At the SevenNet-0 (machine-learned potential) level, Ag2SiTeO6 (R3, no. 146) shows a volume per atom of 12.8 Å³ per atom.
At the PBEsol level, Sc3PtZn3Si2 (P-62m, no. 189) shows a bulk modulus B of 116 GPa.